DFT results

GaAs0.625Sb0.375/AlAs on GaAs0.835P0.165(110) / HSE06 with spin–orbit coupling / CBO (AlAs relative to GaAs0.625Sb0.375) -0.00283 eV / VBO (GaAs0.625Sb0.375 relative to AlAs) 1.12 eV / calculated E_g(GaAs0.625Sb0.375) 0.773 eV / calculated E_g(AlAs) 1.89 eV
Al0.8125Ga0.1875As0.3125P0.6875/ZnSe heterostructure, (110) orientation, at the in-plane lattice constant of GaAs0.6875P0.3125 / HSE06 with spin–orbit coupling (remark: this method failed a lab check: barrier for electrons) / CBO (ZnSe relative to Al0.8125Ga0.1875As0.3125P0.6875) 0.0188 eV
In0.125Ga0.875As/In0.3125Al0.6875As heterostructure, (001) orientation, at the in-plane lattice constant of In0.125Ga0.875As / HSE06 with spin–orbit coupling / CBO (In0.3125Al0.6875As relative to In0.125Ga0.875As) 0.494 eV / VBO (In0.125Ga0.875As relative to In0.3125Al0.6875As) 0.291 eV / calculated E_g(In0.125Ga0.875As) 1.05 eV / calculated E_g(In0.3125Al0.6875As) 1.84 eV
Hg0.3125Zn0.375Cd0.3125S0.375Se0.5Te0.125/CdS heterostructure, (001) orientation, at the in-plane lattice constant of InP / HSE06 with spin–orbit coupling / CBO (CdS relative to Hg0.3125Zn0.375Cd0.3125S0.375Se0.5Te0.125) 0.260 eV / VBO (Hg0.3125Zn0.375Cd0.3125S0.375Se0.5Te0.125 relative to CdS) 0.798 eV / calculated E_g(Hg0.3125Zn0.375Cd0.3125S0.375Se0.5Te0.125) 1.03 eV / calculated E_g(CdS) 2.09 eV
In0.5Al0.0625Ga0.4375As/Al0.0625Ga0.9375As0.625Sb0.375 on InP(001) / HSE06 with spin–orbit coupling / CBO (Al0.0625Ga0.9375As0.625Sb0.375 relative to In0.5Al0.0625Ga0.4375As) 0.353 eV / VBO (In0.5Al0.0625Ga0.4375As relative to Al0.0625Ga0.9375As0.625Sb0.375) -0.372 eV / calculated E_g(In0.5Al0.0625Ga0.4375As) 0.742 eV / calculated E_g(Al0.0625Ga0.9375As0.625Sb0.375) 0.722 eV
GaSb/In0.6875Al0.3125As0.9375Sb0.0625 heterostructure, (001) orientation, at the in-plane lattice constant of In0.875Al0.125As / HSE06 with spin–orbit coupling / CBO (In0.6875Al0.3125As0.9375Sb0.0625 relative to GaSb) -0.581 eV / VBO (GaSb relative to In0.6875Al0.3125As0.9375Sb0.0625) 0.686 eV / calculated E_g(GaSb) 0.655 eV / calculated E_g(In0.6875Al0.3125As0.9375Sb0.0625) 0.760 eV
In0.375Al0.625P0.9375Sb0.0625/ZnSe0.6875Te0.3125 on GaAs(110) / HSE06 with spin–orbit coupling (remark: this method failed a lab check: barrier for electrons) / CBO (ZnSe0.6875Te0.3125 relative to In0.375Al0.625P0.9375Sb0.0625) 0.130 eV
In0.125Ga0.875As0.6875P0.3125/In0.125Al0.75Ga0.125As0.625P0.375 heterostructure, (001) orientation, at the in-plane lattice constant of GaAs / HSE06 with spin–orbit coupling / CBO (In0.125Al0.75Ga0.125As0.625P0.375 relative to In0.125Ga0.875As0.6875P0.3125) 0.0968 eV / VBO (In0.125Ga0.875As0.6875P0.3125 relative to In0.125Al0.75Ga0.125As0.625P0.375) 0.436 eV / calculated E_g(In0.125Ga0.875As0.6875P0.3125) 1.44 eV / calculated E_g(In0.125Al0.75Ga0.125As0.625P0.375) 1.97 eV
GaAs/AlAs heterostructure, (110) orientation, at the in-plane lattice constant of In0.432Ga0.568As / HSE06 with spin–orbit coupling / CBO (AlAs relative to GaAs) 0.633 eV / VBO (GaAs relative to AlAs) 0.553 eV / calculated E_g(GaAs) 0.664 eV / calculated E_g(AlAs) 1.85 eV; vs experimental value: the interface of AlAs with GaAs: valence band offset 0.42 eV (GaAs's edge is the higher, (110) face, GaAs grown on AlAs, XPS); the interface of GaAs with AlAs: conduction band offset 0.29 eV (AlAs's edge is the higher, 300 K)
In0.4375Ga0.5625As/In0.25Al0.75P on In0.25Ga0.75As(001) / HSE06 with spin–orbit coupling / CBO (In0.25Al0.75P relative to In0.4375Ga0.5625As) 0.339 eV / VBO (In0.4375Ga0.5625As relative to In0.25Al0.75P) 0.755 eV / calculated E_g(In0.4375Ga0.5625As) 0.747 eV / calculated E_g(In0.25Al0.75P) 1.84 eV
In0.5Ga0.5As/In0.1875Al0.0625Ga0.75As heterostructure, (001) orientation, at the in-plane lattice constant of In0.25Al0.75As / HSE06 with spin–orbit coupling / CBO (In0.1875Al0.0625Ga0.75As relative to In0.5Ga0.5As) 0.171 eV / VBO (In0.5Ga0.5As relative to In0.1875Al0.0625Ga0.75As) 0.0875 eV / calculated E_g(In0.5Ga0.5As) 0.727 eV / calculated E_g(In0.1875Al0.0625Ga0.75As) 0.985 eV
β-Al0.25In0.25Ga1.5O3/β-AlIn0.5Ga0.5O3 heterostructure, (001) orientation, at the in-plane lattice constant of β-Al0.25In0.25Ga1.5O3 / a dielectric-dependent hybrid with spin–orbit coupling / CBO (β-AlIn0.5Ga0.5O3 relative to β-Al0.25In0.25Ga1.5O3) 0.157 eV / calculated E_g(β-Al0.25In0.25Ga1.5O3) 4.93 eV / calculated E_g(β-AlIn0.5Ga0.5O3) 5.13 eV